Relaxed structures from a DFT study of Be on In's site at the In core of the perfect 60° dislocation in InP (F-43m)

They can include metastable forms and reference structures, such as a clean host or a free molecule. Learned potentials proposed many of the starting structures, and made any amorphous part.

The defect in the dipole's cell (BeIn287P288, charge +1), relaxed in r2SCAN:
576
Lattice="19.6787 -20.5315 -0.9592 23.5939 20.5315 0.4259 0 0 16.707" pbc="T T T"
P 23.932 -3.854 -0.073
In 19.06 -2.971 -0.071
In 26.339 -3 -0.075
P 16.717 -3.872 0.041
P 21.712 -7.258 0.123
P 29.078 -7.215 0.128
In 24.117 -6.414 0.085
P 31.532 -3.622 0.062
P 21.492 -17.544 0.23
In 23.959 -16.667 0.215
P 24.129 -14.1 0.231
In 26.578 -13.271 0.231
P 26.636 -10.685 0.191
In 21.778 -9.818 0.204
In 29.072 -9.828 0.212
In 16.913 -6.408 0.212
In 31.502 -6.269 0.178
P 11.413 -0.62 0.236
In 16.795 -16.665 0.295
In 19.343 -13.236 0.275
P 19.377 -10.682 0.269
P 16.941 -14.117 0.353
In 14.631 -9.829 0.408
P 14.555 -7.303 0.418
P 12.252 -10.693 0.547
In 12.057 -3.072 0.463
In 34.067 -2.826 0.488
P 42.051 -0.464 0.629
In 9.825 -6.606 0.653
In 37.217 0.518 0.706
P 7.411 -7.329 0.777
P 9.798 -4.12 0.812
P 37.97 2.979 0.8
In 5.341 -2.94 0.944
In 35.871 7.33 0.9
P 34.526 -0.244 1.004
In 33.53 4.047 0.96
P 33.473 6.55 1.027
In 1.256 0.461 1.132
P 31.19 3.146 1.063
In 31.021 10.69 1.116
P 6.009 -0.452 1.152
In 8.552 0.382 1.171
P 9.205 2.893 1.198
In 28.68 7.336 1.184
P 14.211 9.812 1.248
P 28.631 9.861 1.217
In 11.795 3.597 1.276
P 11.774 6.244 1.252
P 26.336 6.401 1.3
In 14.192 7.194 1.312
P 21.489 9.811 1.342
In 16.641 10.674 1.323
In 23.889 10.684 1.31
P 16.713 13.267 1.336
In 26.342 14.141 1.31
P 16.873 2.955 1.435
In 26.513 3.854 1.361
P 19.125 6.391 1.374
In 21.531 7.247 1.363
P 23.946 13.243 1.354
In 19.161 14.097 1.379
P 26.527 16.692 1.409
P 14.93 -0.55 1.467
P 24.159 2.957 1.462
In 19.281 3.823 1.462
P 19.36 16.667 1.463
In 21.824 17.538 1.461
P 29.491 -0.435 1.58
In 17.277 0.404 1.624
P 22.205 -0.457 1.712
In 24.578 0.423 1.694
In 31.678 0.797 1.854
P 20.291 -3.845 2.038
In 22.673 -2.988 1.993
P 27.661 -3.821 2.051
In 15.504 -2.998 2.111
In 30.087 -2.933 2.068
P 25.369 -7.254 2.186
In 20.493 -6.396 2.206
In 27.791 -6.4 2.197
In 20.336 -16.662 2.321
In 22.935 -13.238 2.319
P 22.987 -10.672 2.293
P 30.275 -10.74 2.313
In 25.41 -9.828 2.272
P 18.113 -7.271 2.3
P 32.725 -7.189 2.288
P 17.901 -17.573 2.374
P 20.513 -14.104 2.357
In 18.19 -9.817 2.361
In 15.797 -13.231 2.45
P 15.805 -10.693 2.485
In 13.365 -6.463 2.52
In 35.18 -6.377 2.455
P 13.221 -3.944 2.529
P 35.33 -3.779 2.526
In 37.845 -3.002 2.594
In 11.057 -9.89 2.651
P 11.018 -7.387 2.723
P 38.372 -0.46 2.74
In 40.898 0.443 2.707
In 6.283 -6.445 2.885
In 8.764 -3.175 2.929
Be 34.216 0.851 2.925
In 36.895 3.927 2.887
P 6.363 -3.911 3.013
P 34.552 2.953 3.001
P 36.997 6.448 2.979
In 32.271 7.39 3.107
P 2.397 -0.433 3.209
In 4.882 0.456 3.236
In 30.033 4.001 3.195
P 29.904 6.516 3.245
P 32.229 9.896 3.186
P 9.511 -0.732 3.29
P 5.462 2.984 3.26
In 7.98 3.787 3.282
P 8.099 6.372 3.284
In 10.567 7.17 3.328
In 13.004 10.719 3.321
In 27.455 10.711 3.319
In 13.558 0.256 3.431
P 13.142 2.838 3.387
P 27.752 2.962 3.429
P 15.458 6.364 3.418
In 25.134 7.269 3.389
P 17.86 9.814 3.416
P 25.076 9.82 3.39
In 20.282 10.664 3.431
P 27.481 13.25 3.385
In 15.563 3.776 3.492
In 22.928 3.835 3.531
P 22.753 6.391 3.453
In 17.879 7.233 3.454
P 20.355 13.233 3.46
In 22.775 14.105 3.452
P 22.986 16.665 3.536
In 25.411 17.579 3.509
P 20.544 2.969 3.568
In 28.239 0.432 3.689
P 25.877 -0.463 3.799
P 18.569 -0.45 3.755
In 20.947 0.426 3.764
P 23.946 -3.842 4.107
In 19.063 -2.967 4.106
In 26.355 -2.993 4.111
P 16.72 -3.869 4.218
P 31.533 -3.634 4.217
P 21.719 -7.25 4.301
P 29.078 -7.213 4.303
In 24.124 -6.404 4.263
In 31.503 -6.279 4.35
P 21.492 -17.542 4.401
In 23.959 -16.665 4.389
P 24.129 -14.098 4.407
In 26.578 -13.269 4.408
P 19.382 -10.675 4.446
P 26.636 -10.682 4.368
In 21.783 -9.81 4.38
In 29.072 -9.826 4.388
In 16.917 -6.404 4.388
P 11.411 -0.622 4.416
In 16.805 -16.651 4.47
P 16.946 -14.105 4.532
In 19.348 -13.229 4.45
In 14.636 -9.823 4.585
P 14.558 -7.298 4.595
In 12.056 -3.074 4.641
In 34.071 -2.878 4.575
P 12.256 -10.68 4.726
In 31.784 0.724 4.721
In 9.825 -6.608 4.83
P 42.049 -0.461 4.774
P 34.558 -0.257 4.754
In 37.378 0.537 4.842
P 7.411 -7.334 4.956
P 9.797 -4.122 4.99
P 37.971 3.02 4.98
In 33.522 4.103 5.027
In 5.342 -2.94 5.12
In 35.879 7.345 5.079
P 33.474 6.592 5.173
P 6.011 -0.452 5.328
In 8.553 0.382 5.348
In 1.258 0.462 5.295
P 31.224 3.144 5.278
In 28.694 7.321 5.348
In 31.023 10.683 5.294
P 9.206 2.893 5.375
P 11.775 6.245 5.429
P 14.209 9.814 5.427
P 28.635 9.849 5.39
In 11.796 3.598 5.454
In 26.513 3.854 5.486
P 26.342 6.401 5.465
In 14.192 7.197 5.491
In 21.53 7.247 5.537
P 21.489 9.811 5.518
In 16.64 10.675 5.498
In 23.889 10.683 5.485
P 23.947 13.242 5.532
P 16.712 13.268 5.501
In 26.342 14.142 5.484
P 14.928 -0.55 5.643
P 16.871 2.955 5.611
P 24.162 2.955 5.622
In 19.28 3.824 5.635
P 19.124 6.391 5.551
In 19.162 14.093 5.55
P 19.368 16.664 5.625
P 26.528 16.692 5.585
In 21.832 17.539 5.63
P 29.699 -0.373 5.785
In 17.275 0.404 5.797
P 22.227 -0.45 5.878
In 24.608 0.423 5.853
P 20.298 -3.838 6.215
P 27.702 -3.791 6.231
In 22.68 -2.98 6.17
In 30.14 -2.899 6.247
In 15.503 -2.998 6.288
In 25.417 -9.816 6.449
P 25.384 -7.238 6.363
In 20.5 -6.388 6.383
In 27.807 -6.377 6.376
P 17.913 -17.567 6.543
In 20.346 -16.657 6.495
P 20.519 -14.099 6.532
In 22.94 -13.23 6.496
P 22.994 -10.664 6.469
P 30.276 -10.737 6.489
In 18.202 -9.805 6.54
P 18.12 -7.26 6.477
P 32.724 -7.178 6.469
In 15.822 -13.204 6.635
In 35.181 -6.367 6.615
P 15.816 -10.671 6.665
In 13.363 -6.465 6.697
P 13.221 -3.946 6.706
P 35.334 -3.76 6.653
In 11.053 -9.895 6.832
In 37.86 -2.994 6.751
P 11.016 -7.391 6.901
P 38.436 -0.465 6.902
In 40.94 0.446 6.871
In 34.411 0.84 7.036
In 6.282 -6.443 7.061
In 8.763 -3.174 7.107
In 36.974 3.985 7.102
P 6.36 -3.909 7.191
P 34.535 3.299 7.205
P 37.021 6.497 7.165
In 32.269 7.362 7.287
P 2.396 -0.432 7.377
In 4.881 0.456 7.409
P 5.463 2.984 7.434
In 29.992 3.961 7.365
P 29.905 6.486 7.413
P 32.229 9.875 7.362
P 9.509 -0.731 7.469
In 7.981 3.788 7.458
P 8.1 6.373 7.46
In 10.568 7.173 7.505
In 13.005 10.727 7.5
In 27.453 10.715 7.485
In 13.557 0.257 7.608
P 13.143 2.839 7.564
P 27.698 2.991 7.591
P 15.459 6.365 7.595
P 22.752 6.392 7.625
In 17.88 7.235 7.631
In 25.134 7.265 7.556
P 17.86 9.816 7.592
P 25.077 9.818 7.565
In 20.283 10.665 7.608
P 20.354 13.235 7.636
P 27.479 13.253 7.559
In 22.774 14.107 7.628
P 20.544 2.97 7.738
In 15.563 3.777 7.669
In 22.929 3.837 7.692
P 22.985 16.667 7.711
In 25.411 17.579 7.685
In 28.291 0.508 7.807
P 18.569 -0.45 7.925
P 25.924 -0.446 7.942
In 20.948 0.426 7.924
P 23.958 -3.833 8.282
In 19.062 -2.966 8.281
In 26.369 -2.978 8.281
In 24.131 -6.397 8.439
P 16.719 -3.868 8.394
P 31.556 -3.605 8.421
P 26.64 -10.678 8.543
P 21.725 -7.246 8.477
P 29.086 -7.205 8.482
In 31.509 -6.257 8.536
P 21.499 -17.54 8.575
In 16.816 -16.663 8.647
In 23.964 -16.663 8.564
P 24.132 -14.096 8.582
In 26.581 -13.266 8.583
In 19.354 -13.229 8.629
P 19.387 -10.674 8.623
In 21.787 -9.807 8.557
In 29.076 -9.82 8.564
In 16.916 -6.404 8.565
P 11.41 -0.62 8.593
P 16.955 -14.113 8.709
In 14.632 -9.823 8.765
P 14.557 -7.298 8.772
In 12.055 -3.072 8.817
In 34.136 -2.928 8.76
P 12.252 -10.685 8.907
P 42.071 -0.462 8.948
In 9.825 -6.607 9.007
In 37.433 0.459 9.05
P 7.412 -7.334 9.129
P 34.895 -0.414 9.109
P 9.797 -4.121 9.166
P 37.999 2.969 9.157
In 5.338 -2.941 9.299
In 35.869 7.338 9.274
In 33.443 4.106 9.385
P 33.454 6.6 9.378
P 6.001 -0.451 9.508
In 8.546 0.382 9.525
In 1.27 0.464 9.469
P 31.123 3.167 9.473
In 28.685 7.334 9.502
In 31.024 10.683 9.465
P 9.204 2.893 9.552
In 11.795 3.598 9.631
P 11.775 6.246 9.606
P 26.337 6.406 9.639
P 14.21 9.818 9.604
P 28.632 9.859 9.556
In 26.482 3.86 9.678
P 19.127 6.394 9.728
In 14.192 7.199 9.668
In 21.534 7.248 9.714
P 21.489 9.814 9.697
In 16.639 10.683 9.671
In 23.891 10.684 9.661
P 23.943 13.245 9.711
P 16.706 13.279 9.671
In 19.158 14.097 9.725
In 26.341 14.141 9.663
P 14.931 -0.548 9.819
P 16.875 2.957 9.787
P 24.139 2.952 9.792
In 19.284 3.826 9.81
P 19.363 16.668 9.796
P 26.522 16.693 9.765
In 21.83 17.542 9.805
P 22.216 -0.456 10.037
P 29.363 -0.44 10.017
In 17.279 0.406 9.971
In 24.595 0.42 9.983
In 22.678 -2.985 10.342
P 20.295 -3.841 10.389
P 27.688 -3.814 10.408
P 25.377 -7.248 10.54
In 15.504 -2.995 10.464
In 30.125 -2.918 10.455
In 31.404 0.868 10.489
P 22.993 -10.667 10.646
In 25.415 -9.823 10.625
P 32.724 -7.179 10.65
In 20.498 -6.391 10.558
In 27.798 -6.393 10.555
P 17.931 -17.57 10.722
In 20.355 -16.657 10.672
P 20.524 -14.1 10.71
In 22.943 -13.233 10.672
P 30.275 -10.737 10.666
In 18.199 -9.808 10.715
P 18.118 -7.263 10.652
In 15.819 -13.213 10.808
P 15.815 -10.679 10.84
In 35.187 -6.387 10.809
In 13.365 -6.46 10.874
P 13.221 -3.942 10.883
P 35.353 -3.796 10.866
In 37.873 -3.005 10.941
In 11.054 -9.887 11.011
P 11.018 -7.383 11.078
P 38.522 -0.493 11.101
In 40.981 0.44 11.057
In 6.284 -6.449 11.238
In 8.763 -3.174 11.283
In 34.015 0.713 11.308
In 36.977 3.95 11.264
P 37.025 6.469 11.339
P 6.362 -3.913 11.366
P 34.591 3.174 11.403
In 29.912 4.076 11.53
In 32.262 7.397 11.482
P 32.226 9.904 11.546
P 9.51 -0.731 11.644
P 2.381 -0.427 11.568
In 4.87 0.458 11.591
P 5.459 2.985 11.613
In 7.978 3.788 11.636
P 8.099 6.374 11.636
P 29.875 6.575 11.603
P 13.145 2.84 11.741
In 10.567 7.173 11.682
In 25.137 7.267 11.737
P 25.078 9.818 11.742
In 13.003 10.727 11.678
In 27.458 10.707 11.665
P 27.481 13.248 11.735
In 13.56 0.257 11.784
P 27.661 3 11.784
In 15.567 3.778 11.845
P 15.461 6.366 11.771
P 22.756 6.389 11.803
In 17.881 7.242 11.807
P 17.857 9.827 11.771
In 20.281 10.672 11.786
P 20.345 13.245 11.818
In 22.768 14.112 11.807
P 20.543 2.968 11.916
In 22.926 3.832 11.877
P 22.971 16.675 11.895
In 25.401 17.583 11.864
In 28.067 0.48 12.043
P 18.571 -0.451 12.099
P 25.76 -0.488 12.143
In 20.952 0.424 12.097
P 23.937 -3.853 12.458
In 19.061 -2.969 12.457
In 26.347 -3.003 12.455
In 24.119 -6.413 12.616
P 16.718 -3.87 12.57
P 31.568 -3.593 12.607
In 23.959 -16.665 12.746
P 26.64 -10.681 12.721
In 21.782 -9.815 12.733
In 29.076 -9.821 12.742
P 21.714 -7.256 12.653
P 29.086 -7.207 12.66
In 16.915 -6.406 12.741
In 31.51 -6.251 12.714
P 21.493 -17.542 12.761
In 16.823 -16.667 12.821
P 24.131 -14.098 12.761
In 26.58 -13.268 12.761
In 19.352 -13.233 12.804
P 19.382 -10.679 12.799
P 11.411 -0.619 12.768
P 16.956 -14.116 12.883
In 14.631 -9.827 12.939
P 14.556 -7.301 12.948
In 12.056 -3.071 12.994
In 34.168 -2.909 12.967
P 12.252 -10.692 13.079
In 9.825 -6.606 13.185
P 42.043 -0.454 13.173
In 37.443 0.447 13.199
P 7.412 -7.332 13.312
P 9.798 -4.12 13.343
P 34.995 -0.438 13.312
P 38.022 2.957 13.323
In 35.866 7.329 13.437
In 5.338 -2.94 13.472
In 33.457 4.089 13.494
P 33.453 6.588 13.549
P 31.102 3.208 13.586
P 6.003 -0.451 13.682
In 8.548 0.382 13.7
In 1.251 0.463 13.668
P 9.204 2.893 13.728
In 28.676 7.344 13.722
In 31.023 10.684 13.657
In 11.796 3.598 13.806
P 11.775 6.246 13.782
P 26.331 6.41 13.829
In 14.193 7.198 13.843
P 14.211 9.816 13.78
P 28.629 9.867 13.751
In 23.891 10.684 13.838
In 26.341 14.14 13.836
In 26.477 3.865 13.882
P 19.128 6.392 13.902
In 21.535 7.246 13.89
P 21.49 9.812 13.87
In 16.638 10.687 13.858
P 23.944 13.244 13.884
P 16.702 13.284 13.877
In 19.153 14.103 13.915
P 26.523 16.692 13.938
P 14.934 -0.549 13.995
P 16.877 2.955 13.964
P 24.134 2.954 13.986
In 19.286 3.823 13.99
P 19.35 16.675 14.006
In 21.817 17.548 13.995
In 17.283 0.404 14.148
P 22.181 -0.464 14.234
P 29.318 -0.45 14.157
In 24.546 0.42 14.211
In 31.403 0.845 14.424
In 22.669 -2.992 14.519
P 20.287 -3.848 14.566
P 27.67 -3.823 14.583
In 15.504 -2.998 14.641
In 30.101 -2.92 14.616
P 25.37 -7.256 14.717
In 20.492 -6.397 14.735
In 27.791 -6.401 14.729
P 22.988 -10.673 14.824
P 30.276 -10.739 14.843
In 25.41 -9.83 14.802
P 18.113 -7.268 14.83
P 32.724 -7.182 14.824
P 17.912 -17.573 14.911
In 20.342 -16.661 14.856
P 20.516 -14.104 14.889
In 22.937 -13.238 14.851
In 18.196 -9.813 14.89
In 15.813 -13.217 14.977
P 15.812 -10.683 15.015
In 35.175 -6.359 15.012
In 13.364 -6.465 15.05
P 13.221 -3.945 15.059
P 35.314 -3.757 15.116
In 37.836 -2.98 15.141
In 11.053 -9.895 15.183
P 11.017 -7.39 15.254
In 40.903 0.445 15.276
In 6.281 -6.441 15.415
P 38.402 -0.454 15.354
In 33.962 0.707 15.394
In 36.968 3.944 15.406
P 6.361 -3.907 15.542
In 8.764 -3.172 15.459
P 34.585 3.159 15.536
P 37.02 6.464 15.506
P 2.391 -0.433 15.746
In 29.959 4.018 15.718
In 32.275 7.364 15.666
P 32.229 9.877 15.727
P 9.511 -0.73 15.82
In 4.877 0.456 15.768
P 5.46 2.983 15.791
In 7.979 3.787 15.813
P 8.099 6.372 15.814
P 29.892 6.529 15.794
P 13.144 2.839 15.917
P 15.461 6.363 15.947
In 10.568 7.171 15.858
In 25.132 7.267 15.925
P 17.861 9.817 15.946
P 25.075 9.82 15.922
In 13.004 10.724 15.853
In 27.451 10.718 15.851
P 27.479 13.256 15.914
In 13.561 0.256 15.96
P 27.688 2.986 15.969
In 15.566 3.775 16.021
P 22.751 6.39 15.984
In 17.882 7.234 15.983
In 20.284 10.666 15.962
P 20.353 13.237 15.993
In 22.773 14.108 15.982
In 25.407 17.578 16.04
P 20.544 2.968 16.101
In 22.928 3.834 16.07
P 22.979 16.669 16.069
In 28.12 0.466 16.237
P 18.564 -0.453 16.285
P 25.793 -0.478 16.334
In 20.94 0.424 16.294
